DFT results

At the r2SCAN+U level, ZnMnO2 (space group Cm, no. 8) shows a cell volume per atom of 13 Å³/atom.
At the PBE level, B2 TiCo (space group Pm-3m, no. 221) shows a cell volume per atom of 13 Å³/atom.
At the r2SCAN level, Hf3PbC2 (space group P6_3/mmc, no. 194) shows a calculated E_g of 0.0 eV.
According to r2SCAN, NaCdCl3 (space group R-3, no. 148) has an ε_∞ (r2SCAN) of 2.91.
According to r2SCAN+rVV10, KNaAu2O4 (space group P-1, no. 2) has a net magnetization of 0.0 μ_B/atom.
At the r2SCAN+U level, NaCrZrF7 (space group C2/m, no. 12) shows a D_calc of 3.60 g/cm³ and an energy relative to competing phases of 56 meV/atom.
According to DD-r2SCANH, β-Mg2P2O7 (space group C2/m) has a bandgap difference (lowest direct − fundamental, DD-r2SCANH) of 0.27 eV.
At the PBE level, Ca(N3)2 (space group Fddd) shows an E_form of -0.1 eV atom⁻¹. Measurements on it find a formation enthalpy of 3.5 kcal/mol, or 0.0217 eV/atom (298 K).
At the r2SCAN level, TiCo2Si3 (space group P6/mmm) shows a net magnetization of 0.0 μ_B/atom.
At the PBE level, WNiB2 (space group Pnma, no. 62) shows an E_form of -0.3 eV atom⁻¹.
At the r2SCAN level, KBiF4 (space group P4/mmm, no. 123) shows a net magnetization of 0.0 μ_B/atom.
At the r2SCAN+D4 level, copper(II) bromide (space group P2_1/c, no. 14) shows a net magnetization of 0.0 μ_B/atom.
According to HSE06, Cs2PdAs2 (space group Cmcm, no. 63) has a calculated E_g of 0.0 eV.
At the r2SCAN level, Sc2W3Os2Ir (space group P4/mmm, no. 123) shows a cell volume per atom of 16 Å³/atom.
According to r2SCANh, Cd2B2O5 (space group P-1) has a calculated E_g of 4.1 eV.
According to r2SCAN with independent particles and HSE06's gap, CsRb2Na3P2 (space group P3m1, no. 156) (gap: HSE06, wavelength: 589, thickness: 500) has a polarization-dependent absorption edge shift of 0.58 eV, an absorption coefficient at 589 nm of 20.69 per μm, a theoretical maximum solar cell efficiency for a film 500 nm thick of 11.8 % and an independent-particle electronic dielectric constant of 6.73.